Computed values

Crystal, Space group, System, Method, Remark, Result
K2HF, "P4/mmm, #123", "substitutional Sr impurity at the K site (next to 4 F and 2 H), 1 in 16", r²SCAN+D3(BJ), -, substitutional energy 1.01 eV
Sr2Pd3AsP2, "Immm, #71", "neutral Sr antisite on the Pd site (site 1 of 4), 32-atom cell", rev-vdW-DF2, -, D(E) averaged from about 0.4 eV below to about 0.4 eV above EF 0.350 states/eV per atom
WSi5C5N, "P1, #1", middle pair, r²SCAN-L, -, D(E) averaged from about 0.4 eV below to about 0.4 eV above EF 0.425 states/eV per atom
Zr2C, "P-3m1, #164", "neutral Zr vacancy defect, 27-atom cell, C-rich", TM, doubtful: it includes the strain energy of another functional's geometry, E_f 4.05 eV
Rh2ZnPdBi8, "I4/mmm, #139", -, r2SCAN, -, ΔEf -0.11 eV atom⁻¹
WSeS, "P-6m2, #187", "substitutional Sb impurity at the S site, 1 in 8", rev-vdW-DF2, -, substitutional energy 2.65 eV
La2CoAlO6, "R-3, #148", "(11-20) surface plane, 5.4 Å film", r²SCAN+rVV10, -, surface energy γ 1.64 J m⁻²
HfSnS2Te2, P2/m, "sheet, 1 layer", LDA, doubtful, work function 5.70 eV
YbAuSb, P63mc, "(10-10) surface, 4.0 Å film", HSE06, doubtful: it includes the strain energy of another functional's geometry, surface energy γ 0.79 J m⁻²
NbW2Mo4, Fmmm, "(110) surface, 6.4 Å film", MVS, -, work function 4.02 eV
Li2ScMnSe4, "P2/m, #10", "substitutional S impurity at the Se site (next to 3 Li, 2 Mn and 1 Sc), 1 in 16", SevenNet-0 (machine-learned potential), -, substitutional energy -0.21 eV
MnAu4Zn3, "P4/mmm, #123", -, r²SCAN-L, not the ground state, D(E) averaged from about 0.4 eV below to about 0.4 eV above EF 0.313 states/eV per atom; spin polarisation in the vicinity of the Fermi level -14.88 %; largest atomic spin magnetic moment 4.028 Bohr magnetons
LiAlSe2, "Pna21, #33", "neutral Al vacancy defect, 32-atom cell", DD-r²SCANH, -, calculated HOMO-LUMO energy gap ΔEHL 1.658 eV; total spin magnetic moment of the cell 1 Bohr magnetons; largest atomic spin magnetic moment 0.298 Bohr magnetons
Mo2RuTe4, "P-1, #2", "(001) surface plane, 14.1 Å film", PET-OMAD-S (machine-learned potential), -, surface energy γ 0.22 J m⁻²
Hf2Ti2MoIr3, F222, -, SG4, -, D(E) averaged from about 0.4 eV below to about 0.4 eV above EF 0.552 states/eV per atom
Pd8TeS, P-4, -, PBEsol, -, mean atomic volume 15.5 Å^3/atom
Au4AgCu2, "Pbam, #55", "substitutional Li impurity at the Au site (12-fold site), 1 in 16", MS-PBEl, -, D(E) averaged from about 0.4 eV below to about 0.4 eV above EF 0.300 states/eV per atom
PtSTe, "Cm, #8", -, rVV10, -, compression modulus 44 GPa
MgAg2In, "Fm-3m, #225", -, r2SCAN, -, ΔEf -0.16 eV atom⁻¹
Li8O2Br3Cl, Amm2, -, HSE06, -, enthalpy of mixing ΔH_mix from the I4/mmm end members Li4OBr2 and Li4OCl2 3.221 meV/atom
Sb2Se2Te, "R3m, #160", "substitutional Re impurity at the Sb site (next to 6 Se), 25% Re", HSE06, doubtful, total spin magnetic moment of the cell 0.375 Bohr magnetons; largest atomic spin magnetic moment 0.336 Bohr magnetons
WSTe, -, two-dimensional crystal, r2SCAN, -, IP 5.12 eV
Tl2HfSe3, "P21/m, #11", -, r²SCAN+rVV10, -, hole effective mass mh* harmonically averaged over directions 0.303 mₑ
ScCoTiSi2, "C2/m, #12", "neutral Si vacancy defect (3-fold site), 30-atom cell, from the pure elements", PBEsol, -, E_f 3.54 eV